Computed values

crystal & space group & case & method & remark & result \\
\hline
Ru3Co & Imm2 & - & revTPSS & - & density of states within about 0.2 eV of the Fermi energy 0.989 states/eV per atom; average Fermi velocity 4.097 10⁵ m/s; spin polarization around the Fermi energy 1.76 %; largest local magnetic moment (spin contribution) 0.752 μ_B \\
Fe₂ZrSi₂ & I4/mmm, tetragonal & (001)-plane biaxial strain: +1.2% & r2SCAN & - & density of states within about 0.2 eV of the Fermi energy 0.579 states/eV per atom \\
WMoN & I4₁md, tetragonal & +2% [110] uniaxial strain, lateral dimensions fixed & PBE & - & density of states within about 0.2 eV of the Fermi energy 0.625 states/eV per atom; E_strained − E_unstrained 7.856 meV atom⁻¹; longitudinal stress in uniaxial tension (+) or compression (−) 10.11 GPa \\
ZrAgTeSe & R3m & at 6 GPa & BLYP & - & density of states within about 0.2 eV of the Fermi energy 0.571 states/eV per atom; average Fermi velocity 4.154 10⁵ m/s \\
GaGeSbTe₄ & I4̄m2, tetragonal & - & PBEsol & - & density of states within about 0.2 eV of the Fermi energy 0.490 states/eV per atom \\
Ta2Mo3Co3 & Amm2 & - & PBE & - & density of states within about 0.2 eV of the Fermi energy 1.265 states/eV per atom \\
PdNiB₂ & Pmn2₁, orthorhombic & - & revTPSS & - & density of states within about 0.2 eV of the Fermi energy 0.371 states/eV per atom \\
MoReSe₄ & P6̄m2, hexagonal & - & LDA & - & density of states within about 0.2 eV of the Fermi energy 0.620 states/eV per atom; largest local magnetic moment (spin contribution) 0.000 μ_B \\
SnReS3Se & P3m1 & - & LAK & - & density of states within about 0.2 eV of the Fermi energy 0.343 states/eV per atom \\
LuPtSn & P6̄2m, hexagonal & (0001)-plane biaxial strain: +3% & r2SCAN & - & density of states within about 0.2 eV of the Fermi energy 0.289 states/eV per atom; avg. in-plane stress (+ = tension) 3.652 GPa \\
Ru₃Co₅ & Pmm2, orthorhombic & in the unit cell of Fe₃Co₅ & PBE & - & density of states within about 0.2 eV of the Fermi energy 1.247 states/eV per atom; spin polarization around the Fermi energy -17.74 %; largest local magnetic moment (spin contribution) 1.579 μ_B \\
Pt₂BeGa & Fm3̄m, cubic & - & MS2 & - & density of states within about 0.2 eV of the Fermi energy 0.454 states/eV per atom; average Fermi velocity 7.267 10⁵ m/s \\
PdVGeSi & Pm, monoclinic & in the unit cell of PdNiGeSi & r2SCAN & - & density of states within about 0.2 eV of the Fermi energy 0.535 states/eV per atom \\
Ni₂Cu₃Al₅ & P4/mmm, tetragonal & +1.5% shear deformation between [001] and [100] & LDA & - & density of states within about 0.2 eV of the Fermi energy 0.211 states/eV per atom; E_strained − E_unstrained 1.007 meV atom⁻¹; stress in shear 1.814 GPa \\
OsAgS₃ & R3c, rhombohedral & +2% biaxial strain parallel to (0001), zero out-of-plane strain & revPBE & - & density of states within about 0.2 eV of the Fermi energy 0.745 states/eV per atom \\
NiPt₃GeSi₃ & Pm, monoclinic & - & r2SCAN & - & density of states within about 0.2 eV of the Fermi energy 0.287 states/eV per atom \\
ScAuGe & P6₃mc, hexagonal & (112̄0)-plane biaxial strain: +3% & PBEsol+SOC & doubtful: the average over energy may be far from the value at the Fermi level itself, and can even change the other way & density of states within about 0.2 eV of the Fermi energy 0.379 states/eV per atom \\
Ge₂Au₂Te₅ & P3̄m1, trigonal & - & rev-vdW-DF2 & doubtful & density of states within about 0.2 eV of the Fermi energy 0.409 states/eV per atom \\
AlB₃As₄ & Pmm2, orthorhombic & - & GFN1-xTB (tight binding) & doubtful: it relaxed to a cell whose proportions differ from the given one's by over 8% & density of states within about 0.2 eV of the Fermi energy 0.150 states/eV per atom \\
HfNbGe₂Si₂ & C2, monoclinic & - & PBE & - & density of states within about 0.2 eV of the Fermi energy 0.285 states/eV per atom \\
Pt₃RhAl₄ & R3, rhombohedral & - & TPSS & - & density of states within about 0.2 eV of the Fermi energy 0.458 states/eV per atom \\
TaMoSe₄ & - & 2D sheet & rev-vdW-DF2 & - & density of states within about 0.2 eV of the Fermi energy 0.606 states/eV per atom \\
Ca₃Hf₃Si₂C₂ & P4̄m2, tetragonal & - & r2SCAN & - & density of states within about 0.2 eV of the Fermi energy 0.465 states/eV per atom \\
Hf2ZrAl & Pmm2 & - & r2SCAN & - & density of states within about 0.2 eV of the Fermi energy 0.798 states/eV per atom; average Fermi velocity 2.825 10⁵ m/s \\